HSE06+D3(BJ) predicts that a neutral vanadium vacancy defect in VSnS3Te (P3m1) (24-atom cell, from the pure elements) (remark: doubtful: it includes the strain energy of another functional's geometry) has an E_form of 3.78 eV.

r²SCAN gives the BaAu2Si (110) surface (I41/amd) (3.8 Å film) a surface energy σ of 0.66 J m-2.

GGA-PBEsol predicts that PdNi6 (I4/mmm) has a lattice parameter along the a axis of 2.527 angstrom and a lattice parameter c of 24.23 angstrom.

r²SCAN gives a Si-for-Sn substitution in full-Heusler TiNi2Sn (1 in 8) a lattice parameter along the a axis of 6.033 angstrom, an average distance from the dopant site to its 8 nearest neighbors of 2.387 angstrom and a change in cell volume per atom of -1.680 %.

GGA-PBEsol predicts that a P-for-Se substitution in Y4AsSe3 (Pm-3m) (1 in 12) (remark: doubtful) has a substitutional energy of -0.11 eV.

r²SCAN predicts that a slab cut parallel to the (111) plane of Pd6Zn2B (about 9 Å thick (on the ordered crystal's own axes), with Ni for the outermost Pd) has a WF of 4.84 eV.

PET-OMat-S (machine-learned potential) gives PrAgPb (P63mc) (remark: not the ground state) a formation enthalpy of -0.47 eV/atom.

optPBE-vdW gives a sheet of HfTeSe4 an ionization potential of 5.84 eV.